Within PBEsol on HSE06 geometries, Zr-site Sr paired with a vacancy on the O sublattice in monoclinic zirconium oxide (charge +1, spin 1/2, on the O site with 3 Zr at a mean 2.09 Å, about C1 symmetry, nucleus: Zr with 7 O at 2.04 to 2.19 Å, 2.17 Å from the atom with the most spin) (remark: this charge is never the stable one; the isotropic part is numerically unsure by about 3 MHz; the isotropic part lacks core polarization) is found to have an isotropic ⁹¹Zr hyperfine coupling a of 9.82 MHz.
Zr-site La in ordered Hf₀.₅Zr₀.₅O₂ in Pc (polar orthorhombic phase, Hf and Zr in alternate (001) planes, charge +1, spin 1, about C1 symmetry, nucleus: Zr with 7 O at 2.02 to 2.28 Å, 7.23 Å from the atom with the most spin) was studied in r²SCAN on HSE06 geometries (remark: a lower, rearranged state exists; the defect's images may have set the spin's place; the isotropic part is numerically unsure by about 3 MHz; the isotropic part lacks core polarization; in a test radical the isotropic part was over 25% off the all-electron value), where its isotropic ⁹¹Zr hyperfine coupling a equals 6.49 MHz.